Simulation summary

formula, symmetry, case, functional, result
TaZrInGa, P4mm, -, PET-OMAD-S (machine-learned potential), K0 126 GPa
CsKCAs₂, Cm, superlattice period 1 + 1, HSE06 hybrid DFT, mean atomic volume 38 A^3/atom
BaSrNi2Zn2Si2Ge2, C222, 1 + 1 superlattice, r2SCAN meta-GGA, avg. distance from Si to its 5 NNs 2.426 Å
BaCaZrPbO₆, Cm, superlattice period 1 + 1, r2SCAN meta-GGA, calculated band-gap energy 2.5 eV